DFT results

According to MACE-MPA-0 (machine-learned potential), D03 Fe3Si (uniaxial [110] strain of -3.6%) (remark: without LO-TO splitting) has a maximum zone-center phonon frequency (no LO-TO splitting) of 319 cm-1.
At the HSE03 level, NiCo2Sn2 (P3m1) shows an atomic volume of 15.0 Å3/atom.
According to DFT-PBEsol, Cs4KCuO2Te (P4/mmm, #123) (constrained to the Cs4KCuO2Se lattice) (remark: without LO-TO splitting) has a maximum zone-center phonon frequency (no LO-TO splitting) of 625 cm-1.
According to DFT-PBEsol, AuAlS2 (C2/c, #15) (ε_biax = -0.75% in the (001) plane) (remark: doubtful) has a direction-averaged optical dielectric constant of 9.153 and a direction-averaged n(0) of 3.025.
According to SevenNet-l3i5 (machine-learned potential), Na2Te5 (C2/m, #12) (remark: without LO-TO splitting) has a maximum zone-center phonon frequency (no LO-TO splitting) of 136 cm-1.
According to DFT (r2SCAN), C40 TaSi2 (P6222, #180) (under an applied pressure of 10 GPa) (remark: without LO-TO splitting) has a maximum zone-center phonon frequency (no LO-TO splitting) of 437 cm-1.
At the MACE-MPA-0 (machine-learned potential) level, Mo3Rh (Immm, #71) shows a lowest zone-center optical phonon frequency (negative if imaginary) of 67.38 cm-1.
At the SevenNet-0+D3(BJ) (machine-learned potential) level, LaYTa2O8 (P2, #3) (ε_biax = -1.2% in the (001) plane) shows an atomic volume of 12.9 Å3/atom.